DFT results

Na₄Al₃Ge₃O₁₂Cl sodalite / HSE / calculated E_gap: 6.0 eV
RbAgSe₄ (P2₁2₁2₁, no. 19) / r2SCAN+rVV10, harmonic / highest frequency in the r²SCAN phonon dispersion: 254 cm^-1 / r²SCAN minimum phonon frequency (negative if imaginary, otherwise set to 0): 0 cm^-1 / minimum optical phonon frequency at q = 0 (r2SCAN, imaginary given as negative): 24 cm^-1 / r2SCAN Rb-projected mean phonon frequency ⟨ω⟩: 69 cm^-1 / one-dimensional root-mean-square displacement of rubidium at 0 K from r2SCAN: 0.0576 Å / mean force constant of Rb (r2SCAN): 27 N/m